DFT results

Calculations on a substitutional Ge impurity at the As site (Ge_As) in Cd3AsI3 (Pm) (substituted fraction x = 1/4) with GGA-PBEsol (remark: doubtful) yield a substitutional energy of 1.52 eV.
With r²SCAN, we obtain for a substitutional Al impurity at the Sn site (Al_Sn) in Ti2Sn (P63/mmc) (substituted fraction x = 1/12) (remark: doubtful) a substitutional energy of 0.05 eV.
Calculations on Li substituting for K in RbKHgTe (F-43m) (1 in 8) with r2SCAN+D3(BJ) yield a substitutional energy of 0.77 eV.
Calculations on a substitutional As impurity at the Te site (As_Te) (site 1 of 3) in Ga4Al4Te3Se5 (P3m1) (substituted fraction x = 1/9) with r2SCAN+rVV10 (remark: doubtful: it includes the strain energy of another functional's geometry) yield a substitutional energy of 0.96 eV.